First-principles data

BaPd₂Sb₂, (100) surface slab, about 7 Å thick by optB88-vdW → work function 3.81 eV
Y6CSe3S2 (C2/m), (100) surface, 9.5 Å film by GGA-PBEsol → work function 3.45 eV
titanium monotelluride (P4/nmm, No. 129), atomically thin sheet, 1 layer by r2SCAN+D3(BJ) → work function 3.80 eV
CoCu₂Al₄, (100) surface slab, about 12 Å thick (on the ordered crystal's own axes) by HSE → work function 4.16 eV
Ca4FeO5 (I4/m), (100) surface, 7.3 Å film by GGA-PBEsol → work function 1.53 eV
orthorhombic perovskite CaCrO₃, (001) slab, 5.2 Å film by vdW-DF-C09 (remark: not the ground state) → work function 4.38 eV
Hf₃SnSe₆Te₂ (Cm, No. 8), atomically thin sheet, 2 layers by HSE06+D3(BJ) (remark: doubtful) → work function 5.60 eV
Nb₂Co, (101) surface slab, about 10 Å thick, with Ni for the outermost Co by HSE → work function 4.03 eV
MnCoGe (P6̄2m, No. 189), (101̄0) slab, 21.0 Å film by HSE → work function 4.38 eV
Sc6Ga2N (Fm-3m), (111) surface, 5.0 Å film by SOGGA → work function 3.88 eV
Au2GeBi2 (P-1), (010) surface, 12.0 Å film by LDA → work function 4.18 eV
ScRhCu₂ (I4/mmm, No. 139), (100) slab, 3.7 Å film by LDA → work function 3.24 eV
RuCo₂Ag (P3m1, No. 156), (112̄0) slab, 5.3 Å film by r²SCAN → work function 4.33 eV
CaAuIn (Pnma, No. 62), (100) slab, 14.6 Å film by HSE → work function 2.83 eV
MgNi₂Al (P4/mmm, No. 123), (110) slab, 4.1 Å film by mBEEF → work function 4.26 eV
LaAgZn₂ (Pnma, No. 62), (100) slab, 10.5 Å film by BLYP → work function 2.30 eV